* Mn2 O7 Sc2 (No. 227): r²SCAN (remark: with a gain too small to trust) twist of the spin spiral 167 ° per nm, period of the spin spiral 22 Å, angle from collinear of the spiral's nearest spins that turn 40 °
* Al2 Co1 Mn1 (No. 63): r²SCAN twist of the spin spiral 479 ° per nm, period of the spin spiral 8 Å, angle from collinear of the spiral's nearest spins that turn 66 °
* Cu1 Ga2 O4 (No. 74): r²SCAN+U (remark: with a gain too small to trust) twist of the spin spiral 163 ° per nm, period of the spin spiral 22 Å, angle from collinear of the spiral's nearest spins that turn 47 °
* orthorhombic LuMnO3: r²SCAN (remark: with a gain too small to trust) twist of the spin spiral 129 ° per nm, period of the spin spiral 28 Å, angle from collinear of the spiral's nearest spins that turn 37 °
* Cs1 Se3 V3 (No. 11): r²SCAN+rVV10 twist of the spin spiral 285 ° per nm, period of the spin spiral 13 Å, angle from collinear of the spiral's nearest spins that turn 63 °
* Al1 Fe2 Ru3 (No. 123): r²SCAN twist of the spin spiral 328 ° per nm, period of the spin spiral 11 Å, angle from collinear of the spiral's nearest spins that turn 69 °